First-principles data

Crystal  Space group  System  Method  Remark  Result
MgZn7Se8  F-43m  Sb on Zn's site, an ordered alloy, on the 4b site with 4 Se neighbours at a mean 2.47 Å  hybrid DFT (HSE06)  a charge may not be stable; the host's gap may be too narrow  transition level above valence band (0/-1) 2.44 eV; transition level below conduction band (0/-1) 0.06 eV
wurtzite aluminum nitride  P6<sub>3</sub>mc  substitutional Os impurity at the Al site (Os<sub>Al</sub>), net spin moment: 3 μB for charge -2, 2 μB for charge -3  HISS  this method missed its lab check  transition level above valence band (-2/-3) 6.00 eV; transition level below conduction band (-2/-3) 0.62 eV
tetragonal lead titanate  -  substitutional Sc impurity at the Pb site (Sc<sub>Pb</sub>)  r²SCAN with HSE06 band edges + a polaron self-interaction correction  less sure for a partly filled d or f shell; the host's gap is unsure; this method missed its lab check  transition level above valence band (+1/0) 2.97 eV; transition level below conduction band (+1/0) 0.09 eV
Mo interstitial within a freestanding 2H-WS<sub>2</sub> monolayer  -  -  rev-vdW-DF2  the same atoms are lower as another defect; such values missed their lab check  transition level above valence band (+1/0) 0.02 eV; transition level below conduction band (+1/0) 1.85 eV; transition level relative to the vacuum level (+1/0) -5.91 eV; transition level above valence band (0/-1) 2.06 eV; transition level below conduction band (0/-1) -0.19 eV; transition level relative to the vacuum level (0/-1) -3.87 eV
Si2N2O  Cmc21  B on Si's site next to N on O's site, in its lowest form at each charge  DD-r²SCAN  not checked against measurements  transition level above valence band (+1/0) 1.58 eV; pressure coefficient of the transition level's height above the valence band (+1/0) -17 meV/GPa; pressure coefficient of the transition level's depth below the conduction band (+1/0) 80 meV/GPa
Al8SbAs7  F-43m  interstitial N, an ordered alloy  r²SCAN with HSE06 band edges  a lower state may be missing  transition level above valence band (+1/0) 0.27 eV; transition level below conduction band (+1/0) 1.38 eV; transition level above valence band (0/-3) 1.18 eV; transition level below conduction band (0/-3) 0.48 eV
zircon-type hafnium silicate  -  substitutional Pt impurity at the Si site (Pt<sub>Si</sub>)  DD-RSH-CAM  spin-orbit coupling matters here, and is left out; less sure for a partly filled d or f shell; a charge may not be stable  transition level above valence band (-2/-3) 6.30 eV; transition level below conduction band (-2/-3) 2.59 eV; transition level above valence band (-3/-4) 6.46 eV; transition level below conduction band (-3/-4) 2.43 eV
2H-molybdenum diselenide  -  substitutional Ir impurity at the Mo site (Ir<sub>Mo</sub>)  r²SCAN+rVV10 with HSE06 band edges  spin-orbit coupling matters here, and is left out; less sure for a partly filled d or f shell; a lower state may be missing  transition level above valence band (+1/0) 0.63 eV; transition level below conduction band (+1/0) 0.77 eV; transition level above valence band (0/-1) 1.11 eV; transition level below conduction band (0/-1) 0.28 eV
β-silicon nitride  -  Ti–vacancy defect pair (Ti<sub>Si</sub>–V<sub>N</sub>), N site with Si coordination number 3 and average bond distance 1.73 Å, supercell moment 0 μB for charge -1, 1 μB for charge -2, metastable atomic arrangement for charge -2  HISS  this method missed its lab check  transition level above valence band (-1/-2) 4.52 eV; transition level below conduction band (-1/-2) 2.11 eV
α-Al2O3  R-3c  Cl on O's site next to N on O's site, in its lowest form at each charge  hybrid DFT (HSE06)  not checked against measurements  transition level above valence band (+2/+1) 1.13 eV; pressure coefficient of the transition level's height above the valence band (+2/+1) -5 meV/GPa; pressure coefficient of the transition level's depth below the conduction band (+2/+1) 57 meV/GPa
alpha-quartz silica  -  interstitial Pt atom (Pt<sub>i</sub>)  hybrid DFT (HSE06)  a lower state may be missing; spin-orbit coupling matters here, and is left out; less sure for a partly filled d or f shell; the host's gap may be too narrow; this method missed its lab check  transition level above valence band (+2/+1) 1.88 eV
diamond cubic silicon  -  Te–vacancy defect pair (Te<sub>Si</sub>–V<sub>Si</sub>), most favourable atomic arrangement for each defect charge  DD-r²SCAN  the spin is unsure  transition level above valence band (+1/0) 0.46 eV; pressure coefficient of the transition level's height above the valence band (+1/0) 3 meV/GPa; pressure coefficient of the transition level's depth below the conduction band (+1/0) -20 meV/GPa